DFT results

r²SCAN+U predicts that Mg3FeSi2O8 [Pmc21] (at 300 K) has a frequency below which heat is carried (50%) of 90 cm-1 and a frequency below which heat is carried (90%) of 197 cm-1.

r2SCAN predicts that BaMnO6Pt [P312, #149] (at a temperature of 300 K) has a frequency below which heat is carried (50%) of 60 cm-1 and a frequency below which heat is carried (90%) of 183 cm-1.

r²SCAN+rVV10 predicts that Ba2MgSb2 [Ibam, #72] (at a temperature of 600 K) has a frequency below which heat is carried (50%) of 33 cm-1 and a frequency below which heat is carried (90%) of 84 cm-1.

r²SCAN+rVV10 gives Al2As3In [Cc, #9] (at a temperature of 600 K) a frequency below which heat is carried (50%) of 40 cm-1 and a frequency below which heat is carried (90%) of 109 cm-1.

r2SCAN predicts that Cu2ZnSiS4 (CZSiS) [Pc, #7] (at a temperature of 300 K) has a frequency below which heat is carried (50%) of 42 cm-1 and a frequency below which heat is carried (90%) of 62 cm-1.

r2SCAN predicts that Mn2Ru(CN)6 (manganese(II) hexacyanoruthenate(II)) [P-31m, #162] (at a temperature of 300 K) has a frequency below which heat is carried (50%) of 56 cm-1 and a frequency below which heat is carried (90%) of 139 cm-1.

r²SCAN+U gives CrMn2O4 [C2/c, #15] (at a temperature of 300 K) a frequency below which heat is carried (50%) of 75 cm-1 and a frequency below which heat is carried (90%) of 213 cm-1.

r2SCAN predicts that Ba2N4TiZr [P4mm, #99] (at a temperature of 300 K) has a frequency below which heat is carried (50%) of 57 cm-1 and a frequency below which heat is carried (90%) of 353 cm-1.

r²SCAN+rVV10 predicts that ordered Sn0.75Ge0.25Te [R3m, #160] (at a temperature of 300 K) has a frequency below which heat is carried (50%) of 51 cm-1 and a frequency below which heat is carried (90%) of 101 cm-1.

r2SCAN predicts that Zn2MnSe3 [Cc] (at 300 K) has a frequency below which heat is carried (50%) of 36 cm-1 and a frequency below which heat is carried (90%) of 95 cm-1.

r²SCAN+rVV10 gives ScBr3 [R-3] (at 600 K) a frequency below which heat is carried (50%) of 34 cm-1 and a frequency below which heat is carried (90%) of 107 cm-1.

r2SCAN predicts that Al2GeLa6S14 [P3, #143] (at a temperature of 600 K) has a frequency below which heat is carried (50%) of 36 cm-1 and a frequency below which heat is carried (90%) of 66 cm-1.

r²SCAN+U gives BiMnO6Sb [P-31c, #163] (at a temperature of 600 K) a frequency below which heat is carried (50%) of 68 cm-1 and a frequency below which heat is carried (90%) of 321 cm-1.

r²SCAN+U gives Fe2O5P [C2/c, #15] (at a temperature of 600 K) a frequency below which heat is carried (50%) of 88 cm-1 and a frequency below which heat is carried (90%) of 264 cm-1.

r2SCAN gives beta-lanthanum scandium borate [R32, #155] (at a temperature of 300 K) a frequency below which heat is carried (50%) of 102 cm-1 and a frequency below which heat is carried (90%) of 282 cm-1.

r2SCAN predicts that Ir2P2Sr [P3221, #154] (at a temperature of 600 K) has a frequency below which heat is carried (50%) of 49 cm-1 and a frequency below which heat is carried (90%) of 100 cm-1.

r2SCAN gives iridarsenite (iridium diarsenide) [P21/c, #14] (at a temperature of 300 K) a frequency below which heat is carried (50%) of 71 cm-1 and a frequency below which heat is carried (90%) of 142 cm-1.

r²SCAN+U gives Ga4MnO8 [C2/m, #12] (at a temperature of 600 K) a frequency below which heat is carried (50%) of 84 cm-1 and a frequency below which heat is carried (90%) of 236 cm-1.

r2SCAN gives MgRu2O6 [P321] (at 300 K) a frequency below which heat is carried (50%) of 78 cm-1 and a frequency below which heat is carried (90%) of 169 cm-1.

r2SCAN gives FeB2 (iron diboride) [Pnma, #62] (at a temperature of 300 K) a frequency below which heat is carried (50%) of 169 cm-1 and a frequency below which heat is carried (90%) of 305 cm-1.

r2SCAN gives MgZrO3 (magnesium zirconium trioxide) [R3c, #161] (at a temperature of 600 K) a frequency below which heat is carried (50%) of 80 cm-1 and a frequency below which heat is carried (90%) of 192 cm-1.

r2SCAN predicts that AsCaO6Sb [P-31c, #163] (at a temperature of 300 K) has a frequency below which heat is carried (50%) of 85 cm-1 and a frequency below which heat is carried (90%) of 190 cm-1.

r2SCAN gives CaMnOSe [Cmc21, #36] (at a temperature of 300 K) a frequency below which heat is carried (50%) of 48 cm-1 and a frequency below which heat is carried (90%) of 143 cm-1.

r2SCAN predicts that N3NaSi2 [Cmc21, #36] (at a temperature of 600 K) has a frequency below which heat is carried (50%) of 106 cm-1 and a frequency below which heat is carried (90%) of 407 cm-1.